Calculated properties

Formula; Space group; Method; Peak figure of merit with holes at 300 K for the calculated lattice
Ga4GeSb2Se; I-42m; derived from AMSET without the carriers' screening of phonons (r2SCAN's bands fitted to HSE06's, with spin-orbit coupling), and from the phonons' Boltzmann equation (r2SCAN+rVV10); 0.055